Calculated properties

At the CHGNet 0.3.0 (machine-learned potential) level, rosiaite-type CaSb2O6 ((10-10) biaxial strain, ε = +0.8%) shows a strain energy of 0.707 meV atom⁻¹ and a mean biaxial stress (tension positive) of 1.007 GPa. According to DFT-PBEsol, half-Heusler HfNiSi ((001) biaxial strain, ε = -1.5%) has a strain energy of 7.680 meV atom⁻¹ and a mean biaxial stress (tension positive) of -5.052 GPa. According to DFT (LDA), Mg5In (space group P-62m) (-1.5% uniaxial strain along [0001]) has a strain energy of 0.185 meV atom⁻¹ and a tension-positive uniaxial stress of -0.497 GPa. At the PET-OMat-S (machine-learned potential) level, trigonal Cr2WMoN4 (space group P3m1) ((0001) plane strained biaxially by -3.6%, remaining dimensions unchanged) shows a strain energy of 57.50 meV atom⁻¹ and a mean biaxial stress (tension positive) of -30.46 GPa. At the MACE-MPA-0 (machine-learned potential) level, monoclinic ordered Co2Si0.75Ge0.25 (space group Pm) ((001) biaxial strain, ε = +0.5%) shows a strain energy of 0.579 meV atom⁻¹ and a mean biaxial stress (tension positive) of 1.681 GPa. At the CHGNet 0.3.0+D3(BJ) (machine-learned potential) level, cubic RbCdF3 (space group Pm-3m) ((110) biaxial strain, ε = -0.75%) shows a strain energy of 0.431 meV atom⁻¹ and a mean biaxial stress (tension positive) of -0.491 GPa. At the PBE+D3(BJ) level, rhombohedral Sb2Te3 (space group R-3m) (+0.75% [11-20] uniaxial strain) shows a strain energy of 0.273 meV atom⁻¹ and a tension-positive uniaxial stress of 0.375 GPa. At the DFT-PBE level, trigonal La5YO9 (space group P3m1) ((11-20) plane strained biaxially by +1.5%, remaining dimensions unchanged) shows a strain energy of 5.193 meV atom⁻¹ and a mean biaxial stress (tension positive) of 3.406 GPa. At the MACE-MPA-0 (machine-learned potential) level, cubic MnTe2 (space group Pa-3) ((110) biaxial strain, ε = +3%) shows a strain energy of 8.548 meV atom⁻¹ and a mean biaxial stress (tension positive) of 1.748 GPa. At the SevenNet-0 (machine-learned potential) level, trigonal InSc2N3 (space group P-3m1) ((0001) biaxial strain, ε = +1.6%) shows a strain energy of 6.606 meV atom⁻¹ and a mean biaxial stress (tension positive) of 5.498 GPa. According to PBE+D3, trigonal Te (space group P3_121) ((0001) plane strained biaxially by -2.4%, remaining dimensions unchanged) has a strain energy of 9.097 meV atom⁻¹ and a mean biaxial stress (tension positive) of -2.094 GPa. According to LAK, a sheet of GeSe (uniaxial strain of -0.8% in the sheet plane, transverse to the shortest primitive vector) has a strain energy of 0.449 meV atom⁻¹ and a 2D uniaxial stress σ (positive in tension) of -0.292 N/m. According to DFT-PBEsol, Mg3ZnSe4 (space group R-3m) (+6.75% shear strain between [0001] and [1-100]) has a strain energy of 11.85 meV atom⁻¹ and a τ of 2.859 GPa. According to DFT-PBE, monoclinic In5AlAs6 (space group Cm) (-3% [100] uniaxial strain) has a strain energy of 6.294 meV atom⁻¹ and a tension-positive uniaxial stress of -2.378 GPa. At the SevenNet-0 (machine-learned potential) level, trigonal HgZnSSe (space group P3m1) ((0001) biaxial strain, ε = -1.5%) shows a strain energy of 2.879 meV atom⁻¹ and a mean biaxial stress (tension positive) of -1.243 GPa. According to PET-MAD-S 1.6 (machine-learned potential), Sr2TlAsI2 (space group P-6m2) (+0.75% biaxial strain in the (0001) plane) has a strain energy of 0.610 meV atom⁻¹ and a mean biaxial stress (tension positive) of 0.338 GPa. According to DFT-PBE, orthorhombic TaNb5N6 (space group Pmm2) (-1% [100] uniaxial strain) has a strain energy of 1.948 meV atom⁻¹ and a tension-positive uniaxial stress of -5.543 GPa. According to DFT-PBE, trigonal SnSi5C6 (space group P3m1) ((0001) biaxial strain, ε = -3%) (remark: doubtful) has a strain energy of 34.70 meV atom⁻¹. At the GFN1-xTB (tight binding) level, WMoS2Se2 (space group P3m1) (+2.4% biaxial strain in the (0001) plane) shows a strain energy of 12.22 meV atom⁻¹ and a mean biaxial stress (tension positive) of 4.283 GPa. At the r2SCAN+rVV10 level, SrPbTi2O6 (space group P4/mmm) (+2% biaxial strain in the (001) plane) shows a strain energy of 10.55 meV atom⁻¹ and a mean biaxial stress (tension positive) of 7.099 GPa. At the DFT (LDA) level, SnSiO4 (space group Cmmm) (-1% biaxial strain in the (001) plane) shows a strain energy of 2.795 meV atom⁻¹ and a mean biaxial stress (tension positive) of -4.678 GPa. According to DFT-PBEsol, tetragonal ordered Hf0.75Zr0.25O2 (space group I-42m) (+1% [001] uniaxial strain) has a strain energy of 0.881 meV atom⁻¹ and a tension-positive uniaxial stress of 3.002 GPa. At the DFT-PBEsol level, Sn3Ge3Si6N16 (space group P1) (-2.25% biaxial strain in the (010) plane) shows a strain energy of 14.65 meV atom⁻¹ and a mean biaxial stress (tension positive) of -8.129 GPa. According to DFT (LDA), 3R-GaSe ((0001) biaxial strain, ε = +2%) has a strain energy of 6.619 meV atom⁻¹ and a mean biaxial stress (tension positive) of 2.208 GPa.